Computed values

MoBe12 (I4/mmm), (101) surface, ending in Be over MoBe4 by r²SCAN -> WF 4.62 eV
Y2FeCoGe2C (100) (Cm), half a layer of Y termination above C, Y, Ge and Fe by r²SCAN -> WF 3.00 eV
eta-Ti3N2 (0001) (R-3m), Ti termination above N by r²SCAN -> WF 4.80 eV
V7Al45 (C2/m), (20-1) surface, ending in Al over 4 Al by r²SCAN -> WF 4.37 eV
Li2PtIn (100) (F-43m), LiPt termination above LiIn by r²SCAN -> WF 3.43 eV
Zr3Zn3N (110) (Fd-3m), Zr2Zn3N termination above Zn by r²SCAN -> WF 3.49 eV
Zr4NiN2 (Cmcm), (001) surface, ending in ZrNi over Zr by r²SCAN -> WF 3.93 eV
LaNiRuB2 (I-4m2), (101) surface, ending in half a plane of La over Ni by r²SCAN -> WF 2.41 eV